formula, symmetry, case, functional, result
Ga3AlN4, Cm, "Ga on Al's site, in the growth that favours it most", r²SCAN with HSE06 band edges, E_form at the VBM (q = 0) 0.04 eV
orthorhombic Cu1 Na1 S3 Ti1, "Pnma, No. 62", -, r2SCAN, energy above the ground-state hull 0.0 meV/atom; atomisation energy per atom 4.33 eV/atom; crystallographic density Dx 3.47 g/cm³
C8H6CdClN3O3S, P21, -, r²SCAN+rVV10, energy above the ground-state hull 251 meV/atom; atomisation energy per atom 4.88 eV/atom; crystallographic density Dx 2.38 g/cm³
CaPdPt2O6, Cmmm, "(131) surface, ending in O over PdPt, from the bulk band edges", HSE06, ionization potential 5.28 eV
orthorhombic As1 Mn3(001) surface, "Cmcm, No. 63", "top layer As1 Mn3, then As1 Mn3", r2SCAN, change in distance of the outermost As atoms from the slab midplane on relaxation 0.11 Å
Tc0.367Si0.633C, "F-43m, No. 216", configurationally random alloy, r2SCAN, cell volume per atom 11.1 Å^3/atom
monoclinic O2 Zr1, "P21/c, No. 14", "Ge hopping between interstitial positions, monoclinic, q=+4", r2SCAN, Em in the (1 0 0) plane 2.63 eV; upper limit of the migration energy for three-dimensional diffusion 2.74 eV
monoclinic Ba6 Mg1 Sr2, "C2/m, No. 12", -, r2SCAN, magnetic moment per atom 0.00 Bohr magnetons per atom